Simulation summary

Task: estimate the MEAM (force field) result for iron palladium (FePd) (#194) (+1% biaxial strain in the (0001) plane).
Answer: cell volume per atom 13.8 Å³/atom